A Sb_W center (site 1 of 2) in TaW2MoS8 [No. 25] (1 out of 4) was studied in PBE+D3(BJ), where its lattice constant a equals 3.265 Å, its lattice constant b equals 12.04 Å, its lattice constant c equals 5.619 Å, its mean distance from the doped site to its 6 nearest neighbours equals 2.577 Å and its change in volume per atom equals 4.270 %.
Th2SiGe [No. 26] was studied in r²SCAN, where its lattice constant a equals 4.274 Å, its lattice constant b equals 5.944 Å, its lattice constant c equals 7.918 Å, its density equals 9.325 g/cm³, its mean distance to the nearest neighbour equals 2.937 Å and its shortest distance between two atoms equals 2.813 Å.
Within PBEsol, GaAuS3 [Cc] is found to have a lattice constant a of 5.762 Å, a lattice constant b of 12.11 Å, a lattice constant c of 6.155 Å, a β of the conventional cell of 104.6 ° and a mean distance from Ga to its 5 nearest neighbours of 2.408 Å.
InAlO3 [No. 160] was studied in PBE, where its lattice constant a equals 3.276 Å, its lattice constant c equals 18.14 Å, its density equals 5.609 g/cm³, its mean distance to the nearest neighbour equals 1.957 Å and its mean distance from Al to its 5 nearest neighbours equals 1.898 Å.